First-principles data

Calculations on Ca3Mg2Li2P4 (P-3m1) with hybrid DFT (HSE06) yield an optical absorption threshold at 10 per micron of 3.026 eV, a spectral reflectance at 589 nm of 24.37 %, a real part of the complex refractive index at 589 nm of 2.950, an optical extinction coefficient at a wavelength of 589 nm of 0.000, a real part of the complex refractive index at 193 nm of 1.917 and an optical extinction coefficient at a wavelength of 193 nm of 2.416.

With DFT (PBEsol), we obtain for SrCuSeF (#129) (under biaxial strain of -0.75% in the (001) plane) an optical absorption threshold at 10 per micron of 2.623 eV, a spectral reflectance at 589 nm of 24.66 %, a real part of the complex refractive index at 589 nm of 2.947, an optical extinction coefficient at a wavelength of 589 nm of 0.260, a real part of the complex refractive index at 193 nm of 2.545 and an optical extinction coefficient at a wavelength of 193 nm of 2.163.

Calculations on B6NP5 (Pmm2) (-1.5% biaxial strain in the (001) plane) with r2SCAN+D4 yield an optical absorption threshold at 10 per micron of 3.774 eV, a spectral reflectance at 589 nm of 26.35 %, a real part of the complex refractive index at 589 nm of 3.109, an optical extinction coefficient at a wavelength of 589 nm of 0.024, a real part of the complex refractive index at 193 nm of 4.229 and an optical extinction coefficient at a wavelength of 193 nm of 2.638.

With DFT (PBEsol), we obtain for Na2O (Pnma) an optical absorption threshold at 10 per micron of 2.787 eV, a spectral reflectance at 589 nm of 13.09 %, a real part of the complex refractive index at 589 nm of 2.097, an optical extinction coefficient at a wavelength of 589 nm of 0.243, a real part of the complex refractive index at 193 nm of 1.495 and an optical extinction coefficient at a wavelength of 193 nm of 0.854.

With hybrid DFT (HSE06), we obtain for GeHfO$_3$ (#99) an optical absorption threshold at 10 per micron of 4.466 eV, a spectral reflectance at 589 nm of 14.74 %, a real part of the complex refractive index at 589 nm of 2.246, an optical extinction coefficient at a wavelength of 589 nm of 0.000 and an optical extinction coefficient at a wavelength of 193 nm of 0.872.

Calculations on 3R beta-CuCNS (#160) with DFT (r2SCAN) yield an optical absorption threshold at 10 per micron of 3.502 eV, a spectral reflectance at 589 nm of 17.41 %, a real part of the complex refractive index at 589 nm of 2.432, an optical extinction coefficient at a wavelength of 589 nm of 0.000, a real part of the complex refractive index at 193 nm of 1.503 and an optical extinction coefficient at a wavelength of 193 nm of 0.630.

Calculations on double perovskite Sr$_2$AlTaO$_6$ (under biaxial strain of +1.5% in the (110) plane) with hybrid DFT (HSE06) yield an optical absorption threshold at 10 per micron of 5.458 eV, a spectral reflectance at 589 nm of 11.61 %, a real part of the complex refractive index at 589 nm of 2.034, an optical extinction coefficient at a wavelength of 589 nm of 0.000, a real part of the complex refractive index at 193 nm of 2.116 and an optical extinction coefficient at a wavelength of 193 nm of 1.571.

With hybrid DFT (HSE06), we obtain for GeO$_2$ (#40) an optical absorption threshold at 10 per micron of 6.373 eV, a spectral reflectance at 589 nm of 5.102 %, a real part of the complex refractive index at 589 nm of 1.584, an optical extinction coefficient at a wavelength of 589 nm of 0.000, a real part of the complex refractive index at 193 nm of 1.931 and an optical extinction coefficient at a wavelength of 193 nm of 0.163. Experimentally, GeO2 (amorphous) has a refractive index of 1.607 (at 589 nm).

Calculations on Li$_2$AgF$_3$ (#164) with EV93 yield an optical absorption threshold at 10 per micron of 4.126 eV, a spectral reflectance at 589 nm of 6.980 %, a real part of the complex refractive index at 589 nm of 1.718, an optical extinction coefficient at a wavelength of 589 nm of 0.000, a real part of the complex refractive index at 193 nm of 1.550 and an optical extinction coefficient at a wavelength of 193 nm of 0.635.

Calculations on AgYS$_2$ (#160) with DFT (PBEsol) yield an optical absorption threshold at 10 per micron of 2.375 eV, a spectral reflectance at 589 nm of 30.63 %, a real part of the complex refractive index at 589 nm of 3.478, an optical extinction coefficient at a wavelength of 589 nm of 0.009, a real part of the complex refractive index at 193 nm of 1.878 and an optical extinction coefficient at a wavelength of 193 nm of 1.995.

Calculations on Ca$_3$Mg$_2$Cu$_2$P$_4$ (#164) with PBE0 yield an optical absorption threshold at 10 per micron of 3.209 eV, a spectral reflectance at 589 nm of 25.74 %, a real part of the complex refractive index at 589 nm of 3.060, an optical extinction coefficient at a wavelength of 589 nm of 0.000, a real part of the complex refractive index at 193 nm of 2.418 and an optical extinction coefficient at a wavelength of 193 nm of 2.093.

Calculations on AgSnTlS3 (Cmcm) (+1.6% biaxial strain in the (001) plane, other dimensions held) with DFT (r2SCAN) yield an optical absorption threshold at 10 per micron of 1.792 eV, a spectral reflectance at 589 nm of 34.74 %, a real part of the complex refractive index at 589 nm of 3.788, a real part of the complex refractive index at 193 nm of 1.424 and an optical extinction coefficient at a wavelength of 193 nm of 1.558.

Calculations on BiTaS$_4$ (#52) with DFT (PBEsol) yield an optical absorption threshold at 10 per micron of 1.028 eV, a spectral reflectance at 589 nm of 53.80 %, a real part of the complex refractive index at 589 nm of 3.779, an optical extinction coefficient at a wavelength of 589 nm of 3.143, a real part of the complex refractive index at 193 nm of 1.561 and an optical extinction coefficient at a wavelength of 193 nm of 1.633.

With rSCAN, we obtain for Au$_2$AlGaSe$_4$ (#82) an optical absorption threshold at 10 per micron of 1.855 eV, a spectral reflectance at 589 nm of 34.07 %, a real part of the complex refractive index at 589 nm of 3.527, an optical extinction coefficient at a wavelength of 589 nm of 0.951, a real part of the complex refractive index at 193 nm of 2.236 and an optical extinction coefficient at a wavelength of 193 nm of 1.773.

With MS-PBEl, we obtain for reidite (ZrSiO4) (I41/a) (at 16 GPa) an optical absorption threshold at 10 per micron of 5.029 eV, a spectral reflectance at 589 nm of 12.49 %, a real part of the complex refractive index at 589 nm of 2.093, an optical extinction coefficient at a wavelength of 589 nm of 0.000, a real part of the complex refractive index at 193 nm of 2.708 and an optical extinction coefficient at a wavelength of 193 nm of 0.432. Experimentally, ZrSiO4 (zircon) at ambient pressure has a refractive index of 1.923 (at 589 nm, birefringent).

With DD-r2SCANH, we obtain for CO14 (R-3m) an optical absorption threshold at 10 per micron of 10.41 eV, a spectral reflectance at 589 nm of 3.738 %, a real part of the complex refractive index at 589 nm of 1.479, an optical extinction coefficient at a wavelength of 589 nm of 0.000, a real part of the complex refractive index at 193 nm of 1.552 and an optical extinction coefficient at a wavelength of 193 nm of 0.000.

With hybrid DFT (HSE06), we obtain for SiO2 (P6322) an optical absorption threshold at 10 per micron of 9.686 eV, a spectral reflectance at 589 nm of 2.799 %, a real part of the complex refractive index at 589 nm of 1.402, an optical extinction coefficient at a wavelength of 589 nm of 0.000, a real part of the complex refractive index at 193 nm of 1.475 and an optical extinction coefficient at a wavelength of 193 nm of 0.000. In the lab, SiO2 (quartz, P3121) shows a refractive index of 1.55 (average index).

Calculations on ScNbF$_8$ (#38) with rev-vdW-DF2 yield an optical absorption threshold at 10 per micron of 4.986 eV, a spectral reflectance at 589 nm of 8.132 %, a real part of the complex refractive index at 589 nm of 1.798, an optical extinction coefficient at a wavelength of 589 nm of 0.000, a real part of the complex refractive index at 193 nm of 2.458 and an optical extinction coefficient at a wavelength of 193 nm of 1.058.

With hybrid DFT (HSE06), we obtain for FrLiHgTe2 (I-4m2) an optical absorption threshold at 10 per micron of 2.478 eV, a spectral reflectance at 589 nm of 22.57 %, a real part of the complex refractive index at 589 nm of 2.787, an optical extinction coefficient at a wavelength of 589 nm of 0.237, a real part of the complex refractive index at 193 nm of 1.580 and an optical extinction coefficient at a wavelength of 193 nm of 2.091.

With DFT (r2SCAN), we obtain for YCuO$_3$ (#57) an optical absorption threshold at 10 per micron of 1.676 eV, a spectral reflectance at 589 nm of 35.69 %, a real part of the complex refractive index at 589 nm of 2.885, an optical extinction coefficient at a wavelength of 589 nm of 1.689, a real part of the complex refractive index at 193 nm of 1.964 and an optical extinction coefficient at a wavelength of 193 nm of 0.433.

Calculations on Be2Zn2STe3 (Pmm2) (at 0.5 GPa) with B1WC yield an optical absorption threshold at 10 per micron of 3.629 eV, a spectral reflectance at 589 nm of 21.91 %, a real part of the complex refractive index at 589 nm of 2.760, an optical extinction coefficient at a wavelength of 589 nm of 0.000, a real part of the complex refractive index at 193 nm of 2.202 and an optical extinction coefficient at a wavelength of 193 nm of 2.691.

With DFT (PBEsol), we obtain for Fr$_2$NaLiSe$_2$ (#115) (+3% [100] uniaxial strain, lateral dimensions fixed) an optical absorption threshold at 10 per micron of 3.055 eV, a spectral reflectance at 589 nm of 19.07 %, a real part of the complex refractive index at 589 nm of 2.529, an optical extinction coefficient at a wavelength of 589 nm of 0.214, a real part of the complex refractive index at 193 nm of 1.343 and an optical extinction coefficient at a wavelength of 193 nm of 1.371.

With RS-DDH, we obtain for KNiO$_6$I (#149) (+2.4% [0001] uniaxial strain, lateral dimensions fixed) an optical absorption threshold at 10 per micron of 3.728 eV, a spectral reflectance at 589 nm of 12.77 %, a real part of the complex refractive index at 589 nm of 2.112, an optical extinction coefficient at a wavelength of 589 nm of 0.000, a real part of the complex refractive index at 193 nm of 1.761 and an optical extinction coefficient at a wavelength of 193 nm of 0.879.

Calculations on Y$_2$Ga$_4$ScAlN$_8$ (#38) with DFT (r2SCAN) yield an optical absorption threshold at 10 per micron of 3.493 eV, a spectral reflectance at 589 nm of 20.28 %, a real part of the complex refractive index at 589 nm of 2.639, an optical extinction coefficient at a wavelength of 589 nm of 0.000, a real part of the complex refractive index at 193 nm of 2.305 and an optical extinction coefficient at a wavelength of 193 nm of 1.738.